Simulation summary

the gas-phase dissociative ionization e⁻ + GeMe(NMe2) → GeMe + NMe2⁺ + 2 e⁻ by B2GP-PLYP-D3(BJ)//ωB97X-D3(BJ) (remark: not checked against measurements; a ground state's spin is unsure; the ion is taken intact, though it has a lower isomer) → thermochemical threshold energy at 0 K 12.17 eV
gas-phase reaction CrF2 → CrF + F by a collision-limit estimate on ωB97M-V//PBE0-D3(BJ) (remark: not checked against measurements) → log10 of an upper bound on the high-pressure rate constant in s⁻¹ (200 °C) -38.9, log10 of an upper bound on the high-pressure rate constant in s⁻¹ (300 °C) -29.3, log10 of an upper bound on the high-pressure rate constant in s⁻¹ (400 °C) -22.6
AlEt3 adsorbed on β-Si3N4(0001) with 6.0 NH2 and 6.0 NH per nm², coverage 0.67 × 10¹⁴ cm⁻², molecular state by r2SCAN+rVV10 (remark: not checked against measurements; counts from the monomer, though the vapour can be largely dimers) → adsorption energy (negative if bound) -1.62 eV
4H-SiC (P63mc) with Ge on 6.25% of the Si sites (3.0×10²¹ cm⁻³), periodic array of neutral dopants, site beside 4 C (hexagonal), at the undoped r2SCAN lattice, site symmetry 3m, no spin-orbit coupling by DFT (r2SCAN) (remark: the same calculation in HSE06 missed its lab check; another form is close in energy, and other methods may prefer it; other states lie between the host-like edges) → calculated change in the band gap on doping (between the host-like band edges) 0.035 eV
amorphous Al2O3 with 7.2 OH per nm², N atom (bonded to 2 C and Si; one of 2 alike) of intact adsorbed SiH(NMe2)3, coverage 0.90 per nm² by r2SCAN+rVV10 (remark: one small patch, and a learned potential made the glass; the surface is metastable, as it has a lower form) → bond length N-C 1.45 Å, bond length N-Si 1.72 Å, height above the adsorbate-free surface's top heavy atom 2.0 Å
GaAs [F-43m], Si on As's site at the Ga core of the 30° Shockley partial, Burgers vector 1/6⟨112⟩, line along ⟨110⟩, glide plane (111), core structure: glide set, with its core atoms paired along the line, one defect per 16.0 Å of line by HSE06 on r2SCAN geometries (remark: the same calculation in r2SCAN missed its lab check in Si; includes the potential of a charged line, which depends on the cell) → binding energy to the dislocation (positive if they attract, charge -1) 0.02 eV
C overlayer of adatoms on Si-terminated NiSi2(111), lateral cell area: 1.15 nm² by rev-vdW-DF2 → work function (0.9 per nm²) 4.90 eV, mean Bader charge per adsorbate (0.9 per nm²) -1.91 e
the reaction CH3OH* → CH3* + OH* on Si-terminated MnP-type RhSi(011) (axes b < a < c) by RPBE//rev-vdW-DF2 (remark: a structure isn't fully relaxed) → activation barrier from the adsorbed reactant 1.13 eV, energy of the transition state relative to the gas-phase reactant 0.81 eV